SCAN+rVV10 gives a two-dimensional structure of InGaSe2 (No. 12) (thickness 1 layer) (remark: doubtful: it includes the strain energy of another functional's geometry) a ΔEf of -0.54 eV atom⁻¹.
r2SCAN+SOC gives WRu3Si2 (No. 123) a ΔEf of -0.46 eV atom⁻¹.
MACE-MPA-0 (machine-learned potential) predicts that Mg6SSe5 (No. 12) has a ΔEf of -1.27 eV atom⁻¹.
MACE-MPA-0 (machine-learned potential) gives Sc2Al3Ge2 (No. 12) a ΔEf of -0.47 eV atom⁻¹.
r2SCAN gives Au4In3Sb (No. 8) (remark: doubtful: it includes the strain energy of another functional's geometry) a ΔEf of -0.20 eV atom⁻¹.
HSE06 gives Sc8P4Se3S (No. 42) a ΔEf of -1.85 eV atom⁻¹.
MACE-MPA-0 (machine-learned potential) predicts that Ti2Fe3Sb2 (No. 160) has a ΔEf of -0.36 eV atom⁻¹.
SCAN gives Sc2TaNbO8 (No. 3) (remark: doubtful: it includes the strain energy of another functional's geometry) a ΔEf of -3.48 eV atom⁻¹.
vdW-DF3-opt2 predicts that HfZrAl3 (No. 5) (remark: doubtful: it includes the strain energy of another functional's geometry) has a ΔEf of -0.46 eV atom⁻¹.
PET-MAD-S 1.6 (machine-learned potential) predicts that YAgAl (No. 189) has a ΔEf of -0.47 eV atom⁻¹.
PBEsol gives Ca3WN3 (P63/m) a ΔEf of -0.94 eV atom⁻¹.
r2SCAN gives MoVSe4 (No. 6) (remark: doubtful: it includes the strain energy of another functional's geometry) a ΔEf of -0.75 eV atom⁻¹.